r2SCAN+U run on CsCu3O2 in P-3m1, temperature: 300 finished: lattice thermal conductivity along c at 300 K by the Boltzmann equation in r2SCAN+U = 0.48 W/(m K)
r2SCAN meta-GGA run on HfRuSi in P-62m finished: formation energy = -1.0 eV/atom